trigonal Zn3Mg3S4Se2 (No. 156), on the lattice of Cd3Zn3S4Se2 | TASK | computed smallest valence-to-conduction band gap at the same k-point: 3.228 eV
HfAuGa (F-43m) | HSEsol | computed smallest valence-to-conduction band gap at the same k-point: 1.280 eV
orthorhombic indium copper hafnium selenide (InCuHfSe3) (No. 63) | HSE03 | computed smallest valence-to-conduction band gap at the same k-point: 0.581 eV
rhombohedral barium aluminum lead oxide (BaAl2PbO6) (No. 148) | HSE06 | computed smallest valence-to-conduction band gap at the same k-point: 4.557 eV
B3NP2 (Imm2), +2.4% uniaxial strain along [001] | evGW@r2SCAN | computed smallest valence-to-conduction band gap at the same k-point: 2.231 eV
BaO (F-43m) | LDA | computed smallest valence-to-conduction band gap at the same k-point: 3.502 eV; vs measured: BaO (NaCl type, Fm-3m): smallest direct gap 3.98 eV (single crystal, 2 K, direct gap at X point)
rhombohedral magnesium cadmium zinc oxide (Mg2CdZn2O5) (No. 166) | PBEsol | computed smallest valence-to-conduction band gap at the same k-point: 1.444 eV
orthorhombic gallium aluminum phosphide (GaAl5P6) (No. 21) | HSE06 | computed smallest valence-to-conduction band gap at the same k-point: 2.303 eV
tetragonal silver mercury gallium selenide (AgHg2GaSe4) (No. 121), on the lattice of AgCd2GaSe4 | HSE06 | computed smallest valence-to-conduction band gap at the same k-point: 0.611 eV
orthorhombic SnGe4Si (No. 44), at 1.5 GPa | HSE06 | computed smallest valence-to-conduction band gap at the same k-point: 0.616 eV
rhombohedral TlK2AsCl6 (No. 146), -0.8% biaxial strain in the (11-20) plane | AK13 | computed smallest valence-to-conduction band gap at the same k-point: 3.149 eV
rhombohedral BiAgSTe (No. 160) | PBEsol+SOC | computed smallest valence-to-conduction band gap at the same k-point: 0.469 eV